DFT results

[PBEsol] O6Sb2W (#12): avg. 1NN shell distance (Sb site) = 2.451 Å
[PBEsol] Ag2AuSb4 (#12): avg. 1NN shell distance (Sb site) = 2.999 Å
[PBEsol] Ga3BN2Sb2 (Pm): avg. 1NN shell distance (Sb site) = 2.968 Å